Simulation summary

| Crystal | System | Theory | Remark | Classical hole-capture energy barrier from the crossing of the configuration-coordinate curves, initial charge +1 [eV] | Marcus barrier for hole capture in charge state +1 [eV] |
|---|---|---|---|---|---|
| monoclinic zirconia | zirconium-site barium, net spin 2 μB at charge +2 and 1 μB at charge +1 | DD-r2SCAN | the same atoms are lower as another defect; the host also self-traps holes; from an extrapolated curve; such barriers missed their lab check, and real ones can be far lower | 0.02 | 0.03 |